Computed values

Q: What does GGA-PBE give for chalcopyrite InCuS2 (remark: doubtful: the gap is so narrow that the bands may be crossed or inverted)?
A: The computed smallest direct gap is 0.044 eV.
As measured, it has a band gap of 1.5 eV (tetragonal, direct).

Task: estimate the HSE06@PBE result for a sheet of PbO (+1% biaxial strain in its plane).
Answer: computed smallest direct gap 3.586 eV